Simulation summary

Calculations on a C atom (in C6H17N2OZr; bonded to 3 H and N; C-N 1.44 Å) of the adsorbed product of the step O-Zr(NEtMe)3* + H2O → O-Zr(NEtMe)2(OH)* + HNEtMe (earlier: Zr(NEtMe)4 binds at O-H and loses NEtMe as HNEtMe) on low-cristobalite SiO2 (101) facet terminated by single silanols at 4.9/nm² (coverage 0.61 per nm²) with r2SCAN+rVV10 (remark: the product may have lower forms) yield a d_min(C–H) of 1.09 angstrom, a maximum bond distance r_max(C–H) of 1.10 angstrom and a Δz above the uppermost heavy atom of the adsorbate-free surface of 3.9 angstrom.